ScTa₃O₉ (C2/c) / r2SCAN meta-GGA / density 5.21 g/cm^3 / signed distance to the hull of all other phases (positive above) 210 meV per atom / E_coh per atom 7.17 eV atom⁻¹
NiCu₅ (P3̄m1) / r2SCAN meta-GGA (remark: the magnetic order is undecided) / magnetic moment per atom 0.00 Bohr magnetons per atom
SrLaMnTaO₆ (Pc) / r2SCAN meta-GGA / average volume per atom 13.2 Å³/atom
CaFe2O4-type BaLa₂O₄ (001) surface / r2SCAN meta-GGA / specific surface energy 0.66 J m⁻²
MgCdTe2 (P-4m2), (100) surface / r2SCAN meta-GGA (remark: on (100), C next to Mg, H to Te) / r2SCAN activation energy for CH₄ dissociation from the gas phase 1.686 eV / dissociation barrier of adsorbed CH₄ (r2SCAN) 1.92 eV / r2SCAN saddle-point energy for CH₄ dissociation 1.69 eV / r2SCAN energy of CH₄ fragments coadsorbed on neighboring sites 1.42 eV
LuTa₃O₉ (102̄) surface (P2₁/m) / r2SCAN+rVV10 / ionization energy 7.20 eV
RbCuTe₂ (112) surface (P4/nmm) / r2SCAN+rVV10 / electron work function 4.23 eV
KCrF3 (I4/mcm) / r2SCAN+U / density 3.35 g/cm^3 / signed distance to the hull of all other phases (positive above) 46 meV per atom